Calculated properties

[PET-OMAD-S (machine-learned potential)] ordered YSc2.5In0.5N4 (space group P4/mmm), neutral vacant Y site (Va_Y) (site 2 of 2), 32-atom cell, from the pure elements: formation energy E_f = 9.2 eV
[r2SCAN] ordered Hg0.6Zn0.4Te (space group I-4m2): volume per atom = 33 Å³ per atom
[r2SCAN] Mn-Fe-Pt-Ni compound MnFe3PtNi3 (space group Imm2), (010) surface, 9.0 Å film: vacuum work function = 4.5 eV
[HSE06] Ca5Ir3O12 (space group P-62m), Co substituting for Ir, 1 in 6 (remark: doubtful: the cells may be in different spin or electronic states, so their differences needn't come from the stated change): energy of substitution = -3.6 eV
[r2SCAN] CuAsSe2(100) slab (space group Pna21), 3.8 Å film: ionization potential (IP) = 5.2 eV
[r2SCAN] Sc-Ni-Sn compound ScNiSn, (100) film, about 10 Å thick, with Ge for the outermost Sn: vacuum work function = 4.4 eV
[vdW-DF3-opt1] Rh-Al compound Rh2Al3 (space group P-3m1), (10-10) surface, 10.8 Å film (remark: doubtful: it includes the strain energy of another functional's geometry): γ_surf = 2.1 J/m2
[MS0] ordered LaZn2Sn0.5Ge1.5 (space group P-4m2), neutral vacant Ge site (Va_Ge) (5-fold site), 30-atom cell: electronic DOS in a window of about ±0.4 eV centered on the Fermi energy = 0.298 states/eV per atom
[OFR2] TaTi2SnSe8 (space group P3m1) (remark: doubtful: it includes the strain energy of another functional's geometry): ΔH_f = -0.9 eV per atom
[revPBE0] ordered Mg0.5Hg0.5O (space group R-3m): volume per atom = 14 Å³ per atom
[r2SCAN] Hf5ZrC3N3 (space group P3m1), neutral C-on-N antisite (site 2 of 3), 36-atom cell: mean outward relaxation of the nearest neighbours around the defect = -0.021 Å, maximum atomic displacement in the host lattice = 0.032 Å
[LDA] Cs-Sr-Mg-Bi compound Cs2SrMgBi2 (space group P-4m2), Al dopant on a Mg site (Al_Mg), 1 in 4: theoretical width of the largest electronic gap close to E_F = 0.245 eV, theoretical energy gap between occupied and unoccupied states = 0.000 eV